{"formula": "RhSi", "sg": "P213", "case": "free-standing 1.08 nm thick (111) film, 16 atomic layers, unlike faces with the top one Rh-terminated and cut 0.81 Å above the next Si layer, 300 K, current along [10-1]", "xc": "RPBE on rescaled r²SCAN geometries", "remark": "not checked against measurements", "Sharvin conductance per width GSh/W at a Fermi-level offset of -0.2 eV [G₀/nm]": 2.85, "Sharvin conductance per width GSh/W at a Fermi-level offset of -0.1 eV [G₀/nm]": 3.14, "Sharvin conductance per width GSh/W at a Fermi-level offset of +0.1 eV [G₀/nm]": 1.74, "Sharvin conductance per width GSh/W at a Fermi-level offset of +0.2 eV [G₀/nm]": 1.15}
{"formula": "surface-bound CCHCHCHCHC on silicon-terminated C54-TiSi2(111)", "xc": "rev-vdW-DF2", "remark": "this method missed its lab check", "formation energy referenced to gas-phase CH4 and H2 [eV]": 7.22}
{"formula": "Cl-terminated Si(100)-(2×1) (one Cl per dimer atom)", "case": "etch step (*Si)2(*SiCl)SiCl + HCl(g) → (*Si)2SiCl2 + *SiHCl (HCl breaking the Si-Si dimer bond; biaxially strained by -2%), lateral cell size: 1.14 nm²", "xc": "rev-vdW-DF2//r²SCAN+rVV10", "remark": "not checked against measurements", "energy change on adsorption of the intact reactant (negative if bound) [eV]": -0.15, "product energy relative to the separated reactants [eV]": 0.18}
{"formula": "C_Si–H complex near the interface between SiO2 and the polar faces of 4H-SiC", "case": "5.8 Å deep in 4H-SiC, interface 1, Si-face (0001) 4H-SiC/SiO2", "xc": "DFT-HSE06", "remark": "one site in one model; the passivant doesn't stay bonded at the defect; not checked against measurements", "binding energy (positive if bound) relative to interstitial H 7.0 Å into the 4H-SiC (Fermi level at the VBM of 4H-SiC) [eV]": 1.71, "binding energy (positive if bound) relative to interstitial H 7.0 Å into the 4H-SiC (Fermi level at mid-gap of 4H-SiC) [eV]": 1.78}
{"formula": "3-layer stack of WSi2N4 in AbBcBbA CaAbAaC AbBcBbA stacking", "case": "site letters run upward through the stack, cations lowercase and anions uppercase", "xc": "rev-vdW-DF2 with spin-orbit coupling", "remark": "not checked against measurements", "Ev(Γ) vs. top-surface vacuum level [eV]": -5.200, "VBM weight on layer 1 from the bottom [%]": 6, "VBM weight on layer 2 from the bottom [%]": 88, "VBM weight on layer 3 from the bottom [%]": 6, "CBM at K vs. vacuum (top surface) [eV]": -3.319, "layer 1 contribution to the CBM (layers counted from the bottom) [%]": 50}
{"formula": "antipolar o-phase of Hf0.5Zr0.5O2 with space group P 2_1/b 2_1/c 2_1/a (Pbca)", "case": "in-plane cell vectors of the polar phase's (001) plane scaled by -2% biaxial strain, own orientation of lowest energy, one special quasi-random Hf16Zr16O64 cell", "xc": "DFT (LDA)", "remark": "not checked against measurements", "ΔE relative to the polar Pca2_1 film [meV per formula unit]": -46.4}
{"formula": "ScAl3", "sg": "Pm-3m, #221", "case": "freestanding 0.43 nm (110) film, 3-atomic-layer slab with two Al-terminated surfaces", "xc": "DFT-r2SCAN", "remark": "this method missed its lab check on elements' work functions; magnetic here, unlike the bulk, perhaps spuriously", "work function Φ [eV]": 4.28}
{"formula": "adsorbate-free Ru(0001) against non-crystalline Si3N4 with 4.3 NH2 and 4.3 NH per square nanometre", "case": "initial uptake of tricarbonyl(trimethylenemethane)ruthenium after the inhibitor bis(dimethylamino)dimethylsilane (100 Pa; a layer with a one-molecule gap in each cell wherever it stays), p_precursor = 10 Pa", "xc": "transition-state theory on rev-vdW-DF2//r²SCAN+rVV10 (no better than guessing on published processes)", "remark": "this method missed its lab check on sticking probabilities; first steps on ideal surfaces, not a film's selectivity; one patch of a glass that a learned potential made; the limits are for a further step that takes 1 s or no time; the slab has a lower form; this approach missed its lab check on selectivity; uptake on Ru(0001) may be too high", "lower bound on log10(r_uptake on Ru(0001) / r_uptake on Si3N4) at 150 °C": 10.0, "lower bound on log10(r_uptake on Ru(0001) / r_uptake on Si3N4) at 250 °C": 8.9, "lower bound on log10(r_uptake on Ru(0001) / r_uptake on Si3N4) at 350 °C": 8.2, "upper limit of the log10 uptake-rate ratio Ru(0001)/Si3N4 at 150 °C": 15.1, "upper limit of the log10 uptake-rate ratio Ru(0001)/Si3N4 at 250 °C": 14.4, "upper limit of the log10 uptake-rate ratio Ru(0001)/Si3N4 at 350 °C": 12.8}
{"formula": "amorphous oxide with a metal composition of In:Ga:Zn = 1:3:2", "case": "O atom (bonded to 3 In and 1 Ga at 1.92 to 2.47 Å), defect-free quenched configuration #1", "xc": "LAK on r²SCAN geometries", "remark": "such values missed their lab check; a learned potential made the glass", "oxygen-17 quadrupolar coupling C_Q [MHz]": 2.28}
{"formula": "β-Si3N4(0001) surface with 6.0 NH2 groups and 6.0 NH groups per nm²", "case": "etch step (*N)2(*NH)SiF + H2O(g) → (*N)2SiF(OH)···*NH2 (H2O adding across the Si-N back bond (to *NH); biaxially strained by +2%), lateral cell size: 1.56 nm²", "xc": "r²SCAN+rVV10", "position of the slab's highest filled level prior to reaction, with the vacuum level set to zero [eV]": -4.48, "E_LUMO − E_vac of the slab before reaction [eV]": -0.55, "change in surface-normal dipole per cell at the TS vs. the pre-reaction surface (outward positive) [e Å]": -0.06}
{"formula": "free pair of neutral silicon and manganese atoms", "case": "ΔE = E_pair − ΣE_atom, lowest electronic state identified", "xc": "scalar-relativistic PBE0", "remark": "not checked against measurements", "pair potential V(r) at r = 1.6 Å [eV]": 3.198, "pair potential V(r) at r = 1.8 Å [eV]": 0.054, "pair potential V(r) at r = 2 Å [eV]": -1.394}
{"formula": "amorphous In-Ga-Zn oxide (In:Ga:Zn = 1:1:4)", "case": "Ga atom (bonded to 4 O; 3.74 Å from the defect) at interstitial H (charge -1; as H on metal; nearest metals In at 1.8 Å, Ga at 2.4 Å, Zn at 2.6 Å, Zn at 2.7 Å and Ga at 3.3 Å)", "xc": "LAK on r²SCAN geometries", "remark": "such values missed their lab check; a learned potential made the glass; usually not the lowest form at this charge", "C_Q(⁷¹Ga) [MHz]": 9.9}
{"formula": "third transition state in the aqueous cleavage of the Si-N bond of Si(OSiH3)2(OH)-NHSiH3 (a cluster model of silicon oxynitride) by water (helped by H3PO4)", "case": "3 further explicit waters, etchant at 1 mol/L, associative path; at this point: Si-N breaks", "xc": "ωB97M-V/SMD//B3LYP-D4", "Si(central)–N(leaving) Wiberg index": 0.19, "IAO net charge q(Si) of the central atom [e]": 1.89, "IAO charge q(N) of the leaving atom [e]": -0.97}
{"formula": "free pair of neutral hydrogen and helium atoms", "case": "ΔE = E_pair − ΣE_atom, lowest electronic state identified", "xc": "scalar-relativistic r²SCAN", "remark": "not checked against measurements", "pair potential V(r) at r = 0.05 Å [eV]": 468.7, "pair potential V(r) at r = 0.07 Å [eV]": 306.8, "pair potential V(r) at r = 0.1 Å [eV]": 188.0, "pair potential V(r) at r = 0.125 Å [eV]": 134.5, "pair potential V(r) at r = 0.15 Å [eV]": 100.3, "pair potential V(r) at r = 0.2 Å [eV]": 60.42}
{"formula": "bare monoclinic HfO2(-111)", "case": "N atom (bonded to 2 C and Si, and to Hf of the surface; one of 2 alike) of intact adsorbed SiMe2(NMe2)2, coverage 0.76 per nm²", "xc": "r²SCAN+rVV10", "remark": "at best metastable, as a reacted form is lower", "shortest N-C bond distance [angstrom]": 1.48, "longest N–C bond length [angstrom]": 1.49, "r(N-Si) [angstrom]": 1.80, "N–Hf bond length to the surface [angstrom]": 2.62, "height above the topmost non-hydrogen atom of the adsorbate-free surface [angstrom]": 1.4}
{"formula": "gaseous GaCl3(CO)", "case": "name: carbonyltrichlorogallium", "xc": "binary-encounter-Bethe (BEB) theory on Hartree-Fock orbitals with an ωB97M-V threshold", "remark": "not checked against measurements", "electron-impact TICS at 12 eV [Å²]": 0.0442, "electron-impact TICS at 15 eV [Å²]": 1.30, "electron-impact TICS at 20 eV [Å²]": 4.39, "electron-impact TICS at 30 eV [Å²]": 8.86, "electron-impact TICS at 50 eV [Å²]": 12.7, "electron-impact TICS at 70 eV [Å²]": 13.7}
{"formula": "4H-SiC", "case": "nitrogen replacing carbon next to oxygen in an interstitial position, 4H polytype, charge 0, spin 1/2, on the quasi-cubic site of C, about Cs symmetry, nucleus: Si with 1 O at 1.62 Å, 2 C at 1.85 Å and 1 N at 1.95 Å, with the most spin", "xc": "DD-PBE0 on HSE06 geometries", "remark": "this charge is never the stable one; the isotropic part lacks core polarization", "²⁹Si Fermi contact term [MHz]": -263, "b(²⁹Si) (A∥ = a + 2b) [MHz]": -29.3}
{"formula": "vapor-phase oxidative addition of CH4 at the metal center of Ru(dmbd)(CO)2 leading to RuH(dmbd)(CH3)(CO)2", "case": "dmbd: 2,3-dimethylbutadiene", "xc": "PW6B95-D3(BJ)//ωB97X-D3(BJ)", "remark": "the same calculation in ωB97M-V missed its lab check on transition metals' reaction enthalpies; a species has a lower, rearranged form; the path may end in a higher isomer of the product", "enthalpy change of the reaction at 298 K [kJ mol⁻¹]": 46.1}
{"formula": "rutile TiO2 with 3 Si for Ti in 8 formula units", "case": "one quasi-random cell, stress-free, space group C2/m, the ideal rutile cell's axes a ≤ b", "xc": "DFT (LDA)", "remark": "not checked against measurements; functionals give different space groups", "unit-cell dimension a [angstrom]": 4.407, "lattice parameter b [angstrom]": 4.407, "c-axis length [angstrom]": 2.841, "V/Z [Å^3]": 27.59, "maximum deviation from 90° of the angles between lattice vectors [°]": 0.1}
{"formula": "NH3 adsorbed on Co(0001)", "xc": "r²SCAN+rVV10//rev-vdW-DF2", "remark": "the same calculation in rev-vdW-DF2 missed its lab check", "chemisorption or physisorption energy (negative if bound) [eV]": -0.98}
{"formula": "dissociative electron capture by gaseous SOI2 to give SI2 + O⁻", "xc": "B2GP-PLYP-D3(BJ)//ωB97X-D3(BJ)", "remark": "not checked against measurements", "Eth (thermochemical, 0 K) [eV]": 2.45}
{"formula": "AlN (wurtzite), Zn content 16.7% and Zr content 16.7% of cation sites", "case": "(0001) thin film under +3% biaxial strain, one quasirandom Al32Zn8Zr8N48 supercell", "xc": "DFT (LDA)", "remark": "the same calculation in r2SCAN+rVV10 missed its lab check", "ε∞ perpendicular to c": 5.73, "electronic contribution-only relative permittivity ε∞,33, 3 ∥ c": 5.99}
{"formula": "free pair of neutral tellurium and platinum atoms", "case": "lowest-lying electronic state obtained", "xc": "scalar-relativistic r²SCAN", "energy of the next electron configuration found above the lowest at 0.4 Å separation [eV]": 0.04, "energy of the next electron configuration found above the lowest at 0.6 Å separation [eV]": 0.64, "energy of the next electron configuration found above the lowest at 1.2 Å separation [eV]": 0.29, "energy of the next electron configuration found above the lowest at 1.3 Å separation [eV]": 0.43, "energy of the next electron configuration found above the lowest at 1.4 Å separation [eV]": 0.95, "energy of the next electron configuration found above the lowest at 1.5 Å separation [eV]": 0.94}
{"formula": "α-Al2O3", "sg": "R-3c, #167", "case": "carbon replacing oxygen next to hydrogen in an interstitial position, charge 0, C1 symmetry, local vibrational mode: the highest of 2, mainly a stretch of C-H", "xc": "DFT-r2SCAN", "fraction of the mode's kinetic energy localized on the defect's H atom": 0.93, "fraction of the mode's kinetic energy localized on the defect's C atom": 0.07, "angle of the mode eigenvector to the crystallographic c axis at the defect's hydrogen atom [°]": 53}